Task: estimate the PBEsol result for SiO2: α-quartz with 1 Al, 1 C and 3 H added, and 2 Si removed, in charge state −1, structure c3168b.
Answer: relative energy (starting structure = 0) -0.39 eV

Task: estimate the PBEsol result for HfO2: monoclinic HfO2 with 1 C and 2 N added, and 2 O removed, structure b0844b.
Answer: relative energy (starting structure = 0) 4.02 eV